First-principles data

At the PET-OMat-S (machine-learned potential) level, FeGa4Al in I4/mcm shows an atomic volume of 16.0 Å³/atom.